formula & space group & system & method & remark & calculated minimum direct energy gap [eV] & lab value \\
\hline
RbSc₂Cl₇ & Cmmm & - & TASK & - & 3.459 & - \\
zinc-blende MgSe & F-43m & at 0.5 GPa & HSE06 & - & 3.701 & MgSe (zinc blende, F-43m) at ambient pressure: band gap = 4.05 eV (300 K) \\
ZnCd3Se2Te2 & Cmm2 & - & mTASK & - & 1.975 & - \\
chlorogermane & Cmc2₁ & - & rev-vdW-DF2 & - & 4.600 & - \\
InAl₂N₃ & Imm2 & +1.2% biaxial strain parallel to (001) & HSE06 & - & 2.985 & - \\
Na₂HgSiTe₄ & I4̄2m & - & r2SCAN & - & 0.929 & - \\
Te₂P₂Se & R3̄m & using the Te₂As₂Se cell parameters & PBEsol+D3 & doubtful: the gap is so narrow that the bands may be crossed or inverted & 0.180 & - \\
CsLaSe₂O₈ & P3̄m1 & using the CsLaS₂O₈ cell parameters & PBE0 & - & 7.069 & - \\
CsSnSe₃ & P1̄ & - & DSH & - & 2.866 & - \\
Ag₂CaPbCl₆ & R3 & - & PBEsol & - & 2.724 & - \\
PbSi₄O₉ & C2 & - & GW (G0W0 from PBEsol) & - & 5.160 & - \\
K₂CdSiS₄ & I4̄2m & - & DD-RSH-CAM & - & 5.070 & - \\
MgCd₂S₂Se & Imm2 & at p = 3 GPa & HSE06 & - & 2.542 & - \\
Al₅N₂PAs₂ & Cm & - & LDA & - & 0.623 & - \\
K₂AlInO₄ & P2/m & - & PBEsol & - & 3.057 & - \\
gamma-InSe & R3m & -1.5% uniaxial strain along [1-100] & HSE06+D3(BJ) & - & 1.254 & unstrained InSe (rhombohedral, R3m): smallest direct gap = 1.35 eV \\